Calculated properties

Q: What does HSE give for an N vacancy near the heterointerface of Al0.5Ga0.5N grown pseudomorphically on GaN(0001) (d = 4.1 Å from interface 2 into Al0.5Ga0.5N, the N face (000-1) of GaN against Al0.5Ga0.5N, Al_2Ga_2 coordination) (remark: one site in one model; this method missed its lab check)?
A: The thermodynamic charge transition level ε(+1/0) referenced to the Al0.5Ga0.5N valence band maximum is 3.54 eV and the CTL (+1/0) depth below the Al0.5Ga0.5N CBM is 0.61 eV.